{"formula": "diamond cubic Si", "case": "O_i-Pt_Si pair, charge +1, spin 1/2, about Cs symmetry, nucleus: Pt with 4 Si at 2.33 to 2.37 Å, part of the defect and with the most spin", "xc": "DD-PBE0 on HSE06 geometries", "remark": "transition-metal guests' couplings missed their lab check; probably depends on the cell's size; much of the isotropic part may be the PAW potential's error; the orbital term is left out, and may be large", "A_iso(¹⁹⁵Pt) [MHz]": -231}